Calculated properties

CdHg3Te4 (space group P-43m) by DFT (PBEsol) => incompressibility 42 GPa